DFT results

Crystal; Symmetry; System; Functional; Remark; Result
RbBiV2O6; I-42m, No. 121; -; r²SCAN; -; "N(E) within ~0.2 eV of E_F 0.317 states/eV per atom; spin polarization around the Fermi energy 99.99 %; maximum local spin moment 1.080 μB"
RuPtP; F-43m, No. 216; ε_biax = +0.5% in the (110) plane; MGGAC; -; "N(E) within ~0.2 eV of E_F 0.326 states/eV per atom; ⟨v_F⟩ 8.788 10⁵ m/s"
P2O2Te; I4/mmm; -; SCAN+rVV10; -; N(E) within ~0.2 eV of E_F 0.216 states/eV per atom
CrMnAs2; Pmn21, No. 31; -; HSEsol; doubtful: it relaxed to a cell whose proportions differ from the given one's by over 8%; "N(E) within ~0.2 eV of E_F 0.242 states/eV per atom; spin polarization around the Fermi energy 72.79 %; maximum local spin moment 4.080 μB"
FeIr4In3; P4/mmm, No. 123; ε_biax = +2.4% in the (001) plane; PBEsol+SOC; -; "N(E) within ~0.2 eV of E_F 0.510 states/eV per atom; maximum local spin moment 3.174 μB; largest absolute orbital contribution to an atom's magnetic moment 0.092 μB"
PbZnSe2; P4/mmm, No. 123; -; HSE06; -; N(E) within ~0.2 eV of E_F 0.147 states/eV per atom
MgPtAu6; I4/mmm, No. 139; -; PBEsol; -; "N(E) within ~0.2 eV of E_F 0.312 states/eV per atom; G_H 29.30 GPa; Hill-averaged Young's modulus 82.99 GPa; elastic stiffness constant C11 194.6 GPa; elastic stiffness constant C12 147.9 GPa; elastic stiffness constant C13 154.0 GPa"
Ni3In; Pm-3m, No. 221; under +3.6% shear between [110] and [001]; r²SCAN; -; "N(E) within ~0.2 eV of E_F 0.694 states/eV per atom; ⟨v_F⟩ 2.958 10⁵ m/s; spin polarization around the Fermi energy -63.76 %; maximum local spin moment 0.356 μB; strain energy 5.775 meV/atom; shear stress component 4.011 GPa"
rhombohedral perovskite LaCuO3; -; -; HSE06; -; N(E) within ~0.2 eV of E_F 0.169 states/eV per atom
FeSi-type CrGe; -; -; r²SCAN; -; "N(E) within ~0.2 eV of E_F 0.530 states/eV per atom; spin polarization around the Fermi energy -41.87 %; maximum local spin moment 2.096 μB"
Cu3SbTe4; P-43m, No. 215; -; HSE06; -; N(E) within ~0.2 eV of E_F 0.193 states/eV per atom
Zr5Ni4Al; P4/m, No. 83; uniaxial strain ε = +1.6% along [110]; LDA; -; N(E) within ~0.2 eV of E_F 0.707 states/eV per atom
ReNi7; P-6m2; -; vdW-DF; -; N(E) within ~0.2 eV of E_F 1.451 states/eV per atom
Sc2SiSe; R-3m, No. 166; +3% strain along [11-20], no Poisson relaxation; HSE06; -; N(E) within ~0.2 eV of E_F 0.122 states/eV per atom
Ga2AsSb; R3m; -1% biaxial strain in the (10-10) plane; LDA; -; N(E) within ~0.2 eV of E_F 0.031 states/eV per atom
1T-TiS2; P-3m1, No. 164; uniaxial strain ε = +1% along [0001]; GFN1-xTB (tight binding); doubtful: it relaxed to a cell whose proportions differ from the given one's by over 8%; "N(E) within ~0.2 eV of E_F 1.630 states/eV per atom; ⟨v_F⟩ 0.506 10⁵ m/s; strain energy 0.100 meV/atom; σ_uniaxial (tensile > 0) 0.628 GPa"
Cu2SnSTe2; P3m1, No. 156; -; PBEsol; doubtful; N(E) within ~0.2 eV of E_F 0.610 states/eV per atom
Rh; -; -; AM05; -; "N(E) within ~0.2 eV of E_F 1.279 states/eV per atom; ⟨v_F⟩ 6.222 10⁵ m/s"
β-MoB; Cmcm, No. 63; uniaxial strain ε = +1.6% along [010]; HSE06; doubtful: the k-mesh, or the interpolation on it, may be too coarse; "N(E) within ~0.2 eV of E_F 0.358 states/eV per atom; ⟨v_F⟩ 7.169 10⁵ m/s"
Ti2VRuN4; P-6m2, No. 187; -; MS-PBEl; -; N(E) within ~0.2 eV of E_F 0.298 states/eV per atom
Co4Ni3Ag; P-4m2, No. 115; -; r2SCAN-L; -; "N(E) within ~0.2 eV of E_F 1.038 states/eV per atom; spin polarization around the Fermi energy -71.28 %; maximum local spin moment 1.773 μB"
Ga3PAs2; P-3m1, No. 164; -; r²SCAN; -; N(E) within ~0.2 eV of E_F 0.440 states/eV per atom
Ag3In4Sn; P4mm, No. 99; -; WC; doubtful; N(E) within ~0.2 eV of E_F 0.370 states/eV per atom
CdSe; Fm-3m, No. 225; -; r²SCAN; doubtful: the average over energy may be far from the value at the Fermi level itself, and can even change the other way; N(E) within ~0.2 eV of E_F 0.174 states/eV per atom